Within GGA-PBEsol, neutral O at an interstitial site in Fe4PtNi3 [Pmma, orthorhombic] (vs. pure elements, 32 atoms/cell) is found to have a formation energy E_f of 0.48 eV.
Within LDA, a neutral P monovacancy (site 1 of 2) in In7P2As4Sb [R3m, rhombohedral] (vs. pure elements, 42 atoms/cell) (remark: doubtful: it includes the strain energy of another functional's geometry) is found to have a formation energy E_f of 2.49 eV.